First-principles data

* underdense amorphous InGaZnO4 of density 4.75 g/cm³, In atom (bonded to 5 O at 2.08 to 2.18 Å), defect-free, melt-quenched sample 5: r²SCAN with semicore states (remark: such values missed their lab check, which had only other elements; a learned potential made the glass) quadrupole coupling constant C_Q of ¹¹⁵In -220 MHz